{"compound": "SrCdGeTe4", "system": "(100)-cut slab, roughly 13 angstroms thick, using the ordered phase's crystallographic axes, outermost tellurium atoms replaced by selenium", "method": "HSE06@PBE", "E_vac − E_CBM [eV]": 4.5}
{"compound": "GeSiO4(0 1 0) surface", "space_group": "P2_1/c", "system": "t_film = 6.6 Å", "method": "PBE", "E_vac − E_CBM [eV]": 5.6}
{"compound": "NbVO5(0 1 0) surface", "space_group": "Cm", "system": "t_film = 5.5 Å", "method": "r²SCAN+D3(BJ)-ATM", "surface energy per unit area [J/m2]": 0.7}
{"compound": "MnFeNi4Pt2", "space_group": "P-4m2", "method": "PET-OMat-S (machine-learned potential)", "ΔE_mix vs. P4/mmm MnFeNi6 and P4/mmm MnFePt6 [meV/atom]": -42.16}